Task: estimate the PBEsol + SOC result for Zr2CSb (P6_3/mmc).
Answer: plasma frequency ωp 5.0 eV, root mean square electron velocity on the Fermi surface 0.57 ×10⁶ m/s, density of states at the Fermi level for both spins 0.51 per eV per atom, λ 0.50, transport electron-phonon coupling constant 0.52 and λtr-weighted median phonon energy 17 meV

Task: estimate the r2SCAN + SOC result for AlB2-type ZrB2 (remark: The undoped crystal's own electrons and holes change the coefficient by 10 μV/K or more up to 10²¹ per cm³ at 300 K, up to 10²¹ at 600 K and up to 10²¹ at 900 K, and the second set's often at heavier doping and lower temperature too. Those values, of which some even have their sign reversed, hang on the overlap, and on giving electrons and holes the same relaxation time. r2SCAN can close a real gap. HSE06 gives these bands no gap).
Answer: 300 K conductivity-to-relaxation-time ratio (undoped) 410 ×10¹⁸ per Ω m s, 600 K conductivity-to-relaxation-time ratio (undoped) 410 ×10¹⁸ per Ω m s and 900 K conductivity-to-relaxation-time ratio (undoped) 410 ×10¹⁸ per Ω m s

Task: estimate the r2SCAN + SOC result for beta-SrSi2 (remark: The undoped crystal's own electrons and holes change the coefficient by 10 μV/K or more up to 10²¹ per cm³ at 300 K, up to 10²¹ at 600 K and up to 10²¹ at 900 K, and the second set's often at heavier doping and lower temperature too. Those values, of which some even have their sign reversed, hang on the overlap, and on giving electrons and holes the same relaxation time. r2SCAN can close a real gap. HSE06 gives these bands no gap).
Answer: undoped a-axis Seebeck coefficient at 300 K -2 μV K⁻¹, undoped a-axis Seebeck coefficient at 600 K -3 μV K⁻¹, undoped a-axis Seebeck coefficient at 900 K -4 μV K⁻¹, intrinsic c-axis thermopower at 300 K 0 μV K⁻¹, intrinsic c-axis thermopower at 600 K 2 μV K⁻¹ and intrinsic c-axis thermopower at 900 K 3 μV K⁻¹

Task: estimate the HSE06 + SOC result for Y2MgGe2 (P4/mbm).
Answer: carrier concentration n = p in the undoped material at 300 K 9.7e+20 cm^-3, carrier concentration n = p in the undoped material at 600 K 1e+21 cm^-3 and carrier concentration n = p in the undoped material at 900 K 1.1e+21 cm^-3

Task: estimate the DFT (r2SCAN) result for dolomite-type BaTi(BO3)2.
Answer: dominant Raman mode frequency 1233 1/cm, integrated intensity of the strongest Raman line as a percentage of the total 34, Raman efficiency of the strongest peak 250 ×10⁻⁹ per cm per sr, Raman efficiency summed over all modes 750 ×10⁻⁹ per cm per sr and isotropic average of the electronic dielectric tensor 3.82

Task: estimate the r2SCAN + SOC result for CB electrons in Ba3Si6O9N4 (P3).
Answer: thermopower at 900 K for a doping level of 1e+18 cm⁻³ -535 μV K⁻¹, thermopower at 900 K for a doping level of 1e+19 cm⁻³ -339 μV K⁻¹, thermopower at 900 K for a doping level of 1e+20 cm⁻³ -157 μV K⁻¹ and thermopower at 900 K for a doping level of 1e+21 cm⁻³ -40 μV K⁻¹

Task: estimate the HSE06 + SOC result for holes in TaMnFeGe (F-43m).
Answer: (S²σ/τ)_max at T = 300 K 11 ×10¹⁰ W/(m K² s), (S²σ/τ)_max at T = 600 K 33 ×10¹⁰ W/(m K² s) and (S²σ/τ)_max at T = 900 K 59 ×10¹⁰ W/(m K² s)

Task: estimate the DFT (r2SCAN) result for YbAuBi (P6_3mc).
Answer: superconducting transition temperature for μ* = 0.10 0.00 K and superconducting transition temperature for μ* = 0.16 0.00 K

Task: estimate the DFT (r2SCAN) result for Ga5P3Se3 (Pmm2) (remark: signs depend on the cell's orientation).
Answer: piezoelectric coefficient d15 4.1 pC/N, piezoelectric coefficient d24 3.2 pC/N, piezoelectric coefficient d31 1.1 pC/N, piezoelectric coefficient d32 0.5 pC/N and piezoelectric coefficient d33 -0.3 pC/N

Q: What does r2SCAN+U give for Ca2CoF6 (P2_1/c) (at 300 K)?
A: The κL is 2.4 W m-1 K-1, the κL (isotopically pure) is 2.4 W m-1 K-1, the lattice thermal conductivity including grain-boundary scattering (100 nm grains) is 2.0 W m-1 K-1, the phononic thermal diffusivity is 0.90 mm²/s, the CV per unit volume is 2.62 MJ/(m³ K) and the anharmonic phonon line width in % of frequency (heat-capacity-weighted average) is 3.9.

Q: What does r2SCAN+U give for CrAsO4 (Imma)?
A: The root-mean-square displacement of Cr along one axis at 0 K is 0.037 Å, the root-mean-square displacement of As along one axis at 0 K is 0.034 Å and the root-mean-square displacement of O along one axis at 0 K is 0.056 Å.

Task: estimate the r2SCAN+U result for β-CrPO4 (Cmcm).
Answer: root-mean-square displacement of Cr along one axis at 0 K 0.036 Å, root-mean-square displacement of P along one axis at 0 K 0.037 Å and root-mean-square displacement of O along one axis at 0 K 0.052 Å

Q: What does DFT (r2SCAN) give for InTi4N3 (P6_3/mmc)?
A: The superconducting transition temperature for μ* = 0.10 is 0.00 K and the superconducting transition temperature for μ* = 0.16 is 0.00 K.

Q: What does r2SCAN+U give for Ac4Cu3MnO12 (Im-3m) (remark: has imaginary modes)?
A: The minimum phonon frequency (negative if imaginary) is -35 1/cm.

Q: What does DFT (r2SCAN) give for Zr2Pd2InBi (I-42d)?
A: The root-mean-square displacement of Zr along one axis at 298 K is 0.071 Å, the root-mean-square displacement of Pd along one axis at 298 K is 0.075 Å, the root-mean-square displacement of In along one axis at 298 K is 0.076 Å and the root-mean-square displacement of Bi along one axis at 298 K is 0.073 Å.

Q: What does r2SCAN+U give for GdMn2O5 (Pbam)?
A: The Gd rms displacement from equilibrium along a, ⟨u_a²⟩^(1/2), at 298 K is 0.063 Å, the rms displacement of Gd along the b axis at 298 K is 0.056 Å, the rms thermal displacement of Gd atoms parallel to c at 298 K is 0.063 Å, the Mn rms displacement from equilibrium along a, ⟨u_a²⟩^(1/2), at 298 K is 0.063 Å, the rms displacement of Mn along the b axis at 298 K is 0.055 Å and the rms thermal displacement of Mn atoms parallel to c at 298 K is 0.052 Å.